Calculations on Rb₃RhF₆ (No. 12) with r2SCAN yield an electron density of states mass of 11 m_e, an effective density of conduction states at 300 K of 9.3e+20 per cm³, a distance to the next conduction band of 0.00 eV, a hole density of states mass of 41 m_e, an effective density of valence states at 300 K of 6.7e+21 per cm³ and a distance to the next valence band of 0.00 eV. Calculations on FeCo₂Pt₈ (No. 12) with r2SCAN yield a log moment slope with log volume of 0.44 and a hydrostatic bulk modulus of 233 GPa. With r2SCAN, we obtain for Y₈Ge₅S (No. 82) a states at the Fermi level per eV per atom of its element (Y 4d) of 0.83, a states at the Fermi level per eV per atom of its element (Ge 4s) of 0.006, a states at the Fermi level per eV per atom of its element (Ge 4p) of 0.092 and a states at the Fermi level per eV per atom of its element (S 3p) of 0.047. With r2SCAN, we obtain for the 119Sn Mössbauer effect in Sc₂Sn (No. 62) an isomer shift against CaSnO3 or SnO2 (Sn) of 1.73 mm/s, a quadrupole splitting (Sn) of -0.94 mm/s, a field gradient Vzz (Sn) of 10.8 ×10²¹ V/m² and a field gradient's asymmetry (Sn) of 0.55. Calculations on Sr2CaBiP (P4/mmm) with r²SCAN+rVV10 yield a volume of 35.5 Å³/atom. Calculations on Au₇As (No. 225) with r2SCAN yield a reflectance (450 nm) of 61 %, a reflectance (550 nm) of 66 %, a reflectance (633 nm) of 72 % and a reflectance (650 nm) of 72 %. With r²SCAN+rVV10, we obtain for TlAg₂ICl₆ (No. 1) a mean Bader basin volume (Tl) of 18.1 Å³, a mean Bader basin volume (Ag) of 20.5 Å³, a mean Bader basin volume (I) of 35.2 Å³ and a mean Bader basin volume (Cl) of 28.2 Å³. With r2SCAN, we obtain for SrCaPt₂Zn (No. 44) an absorption of a small sphere in water (400 to 700 nm) of 22 μm²/μm³ and an absorption of a small sphere in water (700 to 1350 nm) of 9.3 μm²/μm³. Calculations on Sr₂Ca₅Sn₃N₂ (No. 65) with r2SCAN yield a states at the Fermi level per eV per atom of its element (Sr 4d) of 0.073, a states at the Fermi level per eV per atom of its element (Ca 3d) of 0.073, a states at the Fermi level per eV per atom of its element (Sn 5s) of 0.045, a states at the Fermi level per eV per atom of its element (Sn 5p) of 0.30 and a states at the Fermi level per eV per atom of its element (N 2p) of 0.034. Calculations on NbPt₂ (No. 71) with r2SCAN yield a nearest neighbours (Pt–Pt) of 2.80 Å and a nearest neighbours (Nb–Pt) of 2.81 Å. With r²SCAN+rVV10, we obtain for C8H7O2RbTe (P21/c) a field gradient Vzz (Rb) of 3.49 ×10²¹ V/m², a field gradient's asymmetry (Rb) of 0.70, a quadrupole coupling size (Rb) of 11.3 MHz, a highest NQR line (Rb) of 6.07 MHz, a field gradient Vzz (Te) of 65.2 ×10²¹ V/m² and a field gradient's asymmetry (Te) of 0.68. With r2SCAN, we obtain for Ba2Ge3 (Imm2) a field gradient Vzz (Ba) of -4.56 ×10²¹ V/m², a field gradient's asymmetry (Ba) of 0.57, a quadrupole coupling size (Ba) of 26.0 MHz and a highest NQR line (Ba) of 13.7 MHz. Calculations on K₂PuSe₃ (No. 12) with r²SCAN+rVV10 yield a sizes of spin moments (with spin-orbit coupling, Pu) of 4.01 μB. Calculations on LaMgAgZn (No. 216) with r2SCAN yield a mean Bader charge (La) of 1.28 e, a mean Bader charge (Mg) of 1.37 e, a mean Bader charge (Ag) of -1.46 e and a mean Bader charge (Zn) of -1.19 e. Calculations on La₂Rh₃AgAs₄ (No. 115) with r2SCAN yield a mean Bader basin volume (La) of 21.3 Å³, a mean Bader basin volume (Rh) of 18.8 Å³, a mean Bader basin volume (Ag) of 17.9 Å³ and a mean Bader basin volume (As) of 19.0 Å³. With r2SCAN, we obtain for ScTaCo₂Bi₂ (No. 31) a calculated least direct gap with spin-orbit coupling of 0.91 eV. With r2SCAN, we obtain for CaTi₂Ir₂ (No. 139) a unscreened plasma energy of free electrons of 3.43 eV, a least unscreened plasma energy over polarisations of 3.24 eV, a lowest plasmon of 10.95 eV, a sunlight absorbed by an opaque piece of 51 %, a daylight through a 10 nm film of 31 % and a width of hyperbolic range of 0.00 eV. Calculations on Ru₄Al₃B₂ (No. 123) with r2SCAN yield a mean Bader charge (Ru) of -1.28 e, a mean Bader charge (Al) of 1.97 e and a mean Bader charge (B) of -0.40 e. With r²SCAN+rVV10, we obtain for C₁₉H₁₅NO₄ (No. 2) a nearest neighbours (C–H) of 1.08 Å, a nearest neighbours (C–O) of 1.21 Å, a nearest neighbours (C–C) of 1.38 Å and a nearest neighbours (C–N) of 1.39 Å. Calculations on Ni5Pt3 (P4/mmm) with r2SCAN yield an interband ε2 (0.5 eV) of 81, an interband ε2 (0.75 eV) of 43, an interband ε2 (1 eV) of 38, an interband ε2 (1.25 eV) of 37, an interband ε2 (1.5 eV) of 31 and an interband ε2 (2 eV) of 19. Calculations on Ba₂SiO₄ (No. 11) with r2SCAN yield a bulk over shear modulus of 2.08, a longitudinal sound speed of 3.62 km/s, a transverse sound speed of 1.96 km/s, a mean sound speed of 2.19 km/s, a Debye temperature of 250 K and a minimum lattice thermal conductivity of 0.62 W/(m K). With r²SCAN+rVV10, we obtain for Ca₂IrGa (No. 160) a mean Bader basin volume (Ca) of 24.1 Å³, a mean Bader basin volume (Ir) of 42.4 Å³ and a mean Bader basin volume (Ga) of 21.6 Å³. With r²SCAN shifted to the HSE06 gap, we obtain for Pr2SiO4(CN2) (P-1) a refractive index at long wavelengths of 1.92, an electronic permittivity of 3.69, a refractive index at 589 nm of 1.96, a birefringence at long wavelengths of 0.287, a birefringence at 589 nm of 0.315 and a Abbe number of 37. Calculations on CaSc₂Cu₄Si₄ (No. 71) with r2SCAN yield a plasma frequency of 3.32 eV, a rms Fermi velocity of 4.85 ×10⁵ m/s, a resistivity times mean free path of 22.8 ×10⁻¹⁶ Ω m², a lowest plasma frequency of 1.93 eV, a highest plasma frequency of 4.55 eV and a resistivity times mean free path along best axis of 12.9 ×10⁻¹⁶ Ω m².